{"compound": "underdense amorphous InGaZnO4 of density 4.75 g/cm³", "system": "In atom (neighbours O at 2.05, 2.09, 2.10 and 2.11 Å; nearest metal Ga at 2.96 Å; 2.01 Å from the defect) at an O vacancy (charge +1; the missing O was bonded to 3 In; nearest metals In at 1.8 Å, In at 2.0 Å, In at 2.2 Å, Zn at 3.2 Å and Zn at 3.4 Å)", "method": "DFT (r2SCAN)", "remark": "a learned potential made the glass; this form is never the stable one in HSE06", "Ns↑ − Ns↓ in the atom's PAW sphere [electrons]": 0.017, "p-projected spin density integrated over the atomic PAW sphere [electrons]": 0.023, "spin-up minus spin-down d occupation in the atom's PAW sphere [electrons]": 0.012}